DFT results

When BaHg2AlGe (space group C2) is calculated with r2SCAN, the unit-cell edge length a is 6.570 angstrom, the cell parameter along the b axis is 11.83 angstrom, the lattice constant c is 4.579 angstrom, the calculated density is 8.316 g/cm³, the average nearest-neighbor distance ⟨dNN⟩ is 2.914 angstrom and the average distance d_avg from Hg to the 4 nearest atoms is 2.819 angstrom.
We ran SOGGA on an iridium atom occupying a cobalt lattice site (Ir_{Co}) in WCo (space group P63/mmc) (1 in every 18 substituted) and found that its substitution energy E_sub is 0.04 eV.
When LiCa4Sc3 (space group Cmmm) is calculated with r2SCAN, the isotropic aggregate VS is 1.985 km/s and the ΘD (elastic) is 209.5 K.
When CrRh2 (space group P63/mmc) is calculated with PET-OMat-S (machine-learned potential) (remark: without LO-TO splitting), the highest phonon wavenumber at q = 0 (without LO–TO splitting) is 318 cm⁻¹.
We ran LDA on a two-dimensional (2D) nanosheet of AuCoF6 (space group P-1) (3-layer-thick film) (remark: doubtful) and found that its magnetization M is 0.17 μB/atom.
We ran HSE06 on Y4Al3Zn3 (space group Amm2) (remark: doubtful: it includes the strain energy of another functional's geometry) and found that its energy of mixing ΔE_mix (reference states: Y2Al3 and Y2Zn3, both in space group Cmcm) is -18.87 meV per atom.
We ran r2SCAN on Y3AuZn2Al3 (space group P-62m) and found that its D(E) averaged from about 0.4 eV below to about 0.4 eV above EF is 0.452 states/eV per atom.
We ran r2SCAN on Pd4Te(110) surface (space group P-421c) (film 7.6 angstroms in thickness) and found that its electron work function is 4.48 eV.
We ran r²SCAN+D3(BJ) on a germanium atom occupying a gallium lattice site (Ge_{Ga}) in Sc3GaCN (space group P-3m1) (1 in every 6 substituted) and found that its substitution energy E_sub is -0.56 eV.
We ran PET-OMAD-S (machine-learned potential) on a mercury atom occupying a gallium lattice site (Hg_{Ga}) (6-fold site) in KGa3 (space group F222) (1 in every 18 substituted) and found that its substitution energy E_sub is 0.05 eV.
When Rb3RhCl6 (space group P-3m1) is calculated with HSE06, the formation energy from the elements is -1.63 eV atom⁻¹.
When a bromine atom occupying a sulfur lattice site (Br_{S}) (site 8 of 10) in Hf2ZrTi2S10 (space group P3m1) (1 in every 30 substituted) is calculated with LDA (remark: doubtful), the total magnetization of the cell is 0.307 Bohr magnetons and the maximum spin magnetic moment on a single atom is 0.052 Bohr magnetons.
We ran r2SCAN on an aluminum atom occupying a zinc lattice site (Al_{Zn}) (site 2 of 3) in Mg4CdZn3O8 (space group P3m1) (1 in every 12 substituted) and found that its computed widest DOS gap near the Fermi level EF is 0.953 eV and its computed energy of the lowest unoccupied state relative to the highest occupied state is 0.000 eV.
We ran PBEsol on Cd6Se4TeS (space group C222) (remark: doubtful: it relaxed to a cell whose proportions differ from the given one's by over 8%) and found that its incompressibility is 51 GPa.
We ran PBEsol+SOC on Pd substituting for Mg in MgO (space group Fm-3m) (1 in 27) and found that its total magnetization of the cell is 1.993 Bohr magnetons, its maximum spin magnetic moment on a single atom is 1.210 Bohr magnetons and its largest absolute orbital contribution to an atom's magnetic moment is 0.164 Bohr magnetons.
When Na2LiScCl6 (space group R3) is calculated with AM05, the computed widest DOS gap near the Fermi level EF is 3.979 eV and the computed energy of the lowest unoccupied state relative to the highest occupied state is 3.979 eV.